* Co/Si-terminated CoSi(100) with one Co atom 0.9 Å below the surface replaced by H, H against the vacancy wall, formation of the vacancy counted: RPBE on rescaled rev-vdW-DF2 geometries (remark: the same calculation in rev-vdW-DF2 missed its lab check on pure metals; the clean slab may be magnetic) H-for-Co substitution energy vs. ½ H2(g) and ferromagnetic bulk Co 1.18 eV
* Pca2₁ ZrO2 with La on 6.25% and Nb on 6.25% of the cation sites, uniform switching through the tetragonal structure, (001) film, ε_biax = 0%, one quasirandom Zr28La2Nb2O64 cell: DFT (LDA) (remark: the same calculation in r2SCAN+rVV10 missed its lab check; real films switch at far lower fields) E_c,int from the path's maximum slope, forward direction 6.6 MV/cm, ideal coercive field from the steepest point of the switching energy profile, backward 7.1 MV/cm
* Re (space group P63/mmc), free-standing 1.9 nm thick (10-11) film, 18 atomic layers, both faces Re-terminated and cut 0.35 Å above the next layer, 300 K, current along [1-210]: RPBE on rescaled r²SCAN geometries (remark: not checked against measurements) ballistic conductance per unit width G/W 23.2 G₀/nm, ballistic conductance per unit area 0.942 ×10¹⁵ S/m², area-normalized ballistic conductance relative to bulk 0.856, ratio of electrical conductivity to that of the bulk for a common constant relaxation time 0.631
* amorphous oxide of In and Zn in the atomic ratio 2:1, Zn atom (bonded to 4 O; 3.16 Å from the defect) at interstitial H (charge -1; as H on metal; nearest metals In at 1.9 Å, In at 2.0 Å, Zn at 2.9 Å, In at 3.1 Å and In at 3.1 Å): HSE06 on r²SCAN geometries (remark: such values missed their lab check; a learned potential made the glass; usually not the lowest form at this charge) ⁶⁷Zn quadrupole coupling constant (C_Q) 28.1 MHz